Simulation summary

orthorhombic Sr₂Mn₄SiGe₃ (No. 38) was studied in PBEsol+DMFT, where its calculated band gap equals 0.0 eV.
the orthorhombic BaScAgS₂Se(110) surface (No. 63) (11.5 Å thick layer) was studied in HISS, where its ionization potential equals 5.3 eV.
PuTe (Fm-3m) was studied in DFT-PBEsol, where its lattice constant a equals 6.172 Å. When PuTe (Fm-3m) is measured, a = 6.177 Å (NaCl type, 298 K).
Within MS1, the rhombohedral Mg₅Zn(10-10) surface (No. 155) (9.2 Å thick layer) is found to have a work function of 3.6 eV.
Within DFT (r2SCAN), a neutral Ta-on-Nb antisite in Ta6Nb (R-3) (35-atom cell) is found to have a density of states within about 0.4 eV of the Fermi level of 1.294 states/eV per atom.
Within BEEF-vdW, the neutral H interstitial (Hᵢ) in monoclinic ordered Sn₀.₅Ge₀.₅ (No. 8) (Ge-rich case, periodic cell with 36 atoms) (remark: doubtful: it includes the strain energy of another functional's geometry) is found to have a defect formation energy of 1.2 eV.
Within r2SCAN+rVV10, rhombohedral Bi₂S₂Te (No. 166) is found to have an energy of formation of -0.4 eV per atom.
A (110) slab of ordered Mg₀.₈Zn₀.₂Ag (approximately 9 Å thick, with Al on the outermost Mg sites) was studied in DFT (r2SCAN), where its density of states within about 0.2 eV of the Fermi level equals 0.320 states/eV per atom.
Within DFT (r2SCAN), Si replacing As (SiAs) in trigonal In₃AlAsSb₃ (No. 156) (1-in-4 replacement) is found to have a lattice constant a of 4.443 Å, a lattice constant c of 14.89 Å, a mean distance from the doped site to its 4 nearest neighbours of 2.569 Å and a change in volume per atom of -0.556 %.
Within PET-OMAD-S (machine-learned potential), ZrTi2Si2 (P4/mbm) is found to have a shear modulus (Hill average) of 94.51 GPa, a Young's modulus (Hill average) of 228.8 GPa, an elastic constant C11 of 291.0 GPa, an elastic constant C12 of 57.42 GPa, an elastic constant C13 of 75.62 GPa and an elastic constant C33 of 197.4 GPa.
Within r2SCAN+SOC, the cubic MgZrPdAg(110) surface (No. 216) (9.3 Å thick layer) is found to have a work function of 3.8 eV.
The (010) surface of CdHgSe2 (Cm) (6.5 Å film) was studied in DFT-PBEsol, where its electron affinity equals 4.4 eV.
Cd replacing Cu (CdCu) in double perovskite Sr₂IrCuO₆ (1-in-5 replacement) was studied in hybrid DFT (HSE06) (remark: not the ground state), where its density of states within about 0.4 eV of the Fermi level equals 0.001 states/eV per atom, its net spin moment of the cell equals 19 μB and its largest spin moment on one atom equals 1.441 μB.
the orthorhombic Ag₃AsSe₄(100) surface (No. 31) (15.9 Å thick layer) was studied in optB86b-vdW (remark: doubtful: it includes the strain energy of another functional's geometry), where its surface energy equals 0.3 J/m².
Within DFT (r2SCAN), Fe substituting for Ta (site 2 of 2) in BiTaO4 (P-1) (12.5% Fe) is found to have a net spin moment of the cell of 3 μB and a largest spin moment on one atom of 2.294 μB.
Au replacing Rh (AuRh) (site 2 of 2) in monoclinic NbRh (No. 10) (1-in-12 replacement) was studied in mBEEF, where its density of states within about 0.4 eV of the Fermi level equals 0.873 states/eV per atom.
P replacing Se (PSe) (site 1 of 4) in triclinic HfSn₃Se₈ (No. 2) (1-in-16 replacement) was studied in MS0 (remark: doubtful: the moment doesn't fit the electron count, so bands are partly filled on this k-mesh), where its calculated gap between filled and empty levels equals 0.000 eV.
Zn substituting for Ga in chalcopyrite CuGaS2 (I-42d) (1 in 8) was studied in AM05 (remark: doubtful), where its calculated widest gap near the Fermi level equals 1.151 eV. As measured, undoped CuGaS2 (chalcopyrite, I-42d) has a band gap of 2.38 eV (298 K).
MgIrP (P21/c) was studied in DFT (LDA) (remark: doubtful: it includes the strain energy of another functional's geometry), where its energy of formation equals -0.6 eV per atom.
Within DFT-PBEsol, the tetragonal Sr₂Ag(101) surface (No. 140) (10.5 Å thick layer) is found to have a density of states within about 0.2 eV of the Fermi level of 0.863 states/eV per atom.
A (110) slab of TaNiAl₂ (≈8-Å-thick layer with the outermost Al substituted by Ti, indices in the ordered crystal's lattice basis) was studied in hybrid DFT (HSE06), where its density of states within about 0.2 eV of the Fermi level equals 0.413 states/eV per atom.
Within hybrid DFT (HSE06), the (10-10) surface of Ta2Fe3Ga (P63/mmc) (8.3 Å film) is found to have a density of states within about 0.2 eV of the Fermi level of 0.459 states/eV per atom, a spin polarisation near the Fermi level of 11.01 % and a largest spin moment on one atom of 3.238 μB.
tetragonal Ag₂TlAlS₄ (No. 82) was studied in DFT-PBEsol, where its energy of formation equals -0.4 eV per atom.
Cd replacing W (CdW) in orthorhombic WAlO₄ (No. 65) (1-in-4 replacement) was studied in SCAN+rVV10, where its density of states within about 0.4 eV of the Fermi level equals 0.003 states/eV per atom.
triclinic ZrTaSnTe₆ (No. 1) was studied in rVV10, where its volume equals 32 Å³ per atom.
the rhombohedral HNiOCl(010) surface (No. 160) (4.9 Å thick layer) was studied in PBEsol+SOC, where its surface energy equals 0.5 J/m².
Pb replacing Ta (PbTa) (next to 8 Nb) in trigonal Ta₄Nb₅ (No. 164) (1-in-16 replacement) was studied in PET-OMat-S (machine-learned potential), where its substitution energy equals 0.9 eV.
Within r2SCAN+SOC, the trigonal PtAg(10-10) surface (No. 164) (9.6 Å thick layer) (remark: doubtful: the cells may differ in a second way, such as a distortion that only some of them made, so their differences needn't come from the stated change) is found to have a work function of 4.9 eV.
Within r2SCAN+D3(BJ), cubic SrAu₄Sn (No. 216) is found to have a calculated gap between filled and empty levels of 0.000 eV.
Neutral Ni on the Se site (NiSe) in a sheet of NiSe₂ (Se-rich case, periodic cell with 36 atoms) was studied in r2SCAN+SOC (remark: doubtful: it includes the strain energy of another functional's geometry), where its defect formation energy equals 2.5 eV.
Within rev-vdW-DF2, neutral vanadium on the W site (site 3 of 3) in trigonal V₂W₃CN₄ (No. 156) (40-atom supercell, referenced to the pure elements) (remark: doubtful: it includes the strain energy of another functional's geometry) is found to have a defect formation energy of -2.6 eV.
The (100) surface of MgMo2Si2 (P4/mbm) (6.6 Å film) was studied in PET-OMAD-S (machine-learned potential), where its surface energy equals 2.5 J/m².